Task: estimate the r²SCAN result for ScN (space group Fm-3m) (tensile loading in the [111] direction, uniaxial stress state).
Answer: bond distance r_Sc–N (bond with the largest elongation, ε_tensile = 0%) 2.249 Å, bond distance r_Sc–N (bond with the largest elongation, ε_tensile = 1%) 2.254 Å, bond distance r_Sc–N (bond with the largest elongation, ε_tensile = 2.5%) 2.262 Å, bond distance r_Sc–N (bond with the largest elongation, ε_tensile = 5%) 2.277 Å and bond distance r_Sc–N (bond with the largest elongation, ε_tensile = 7.5%) 2.293 Å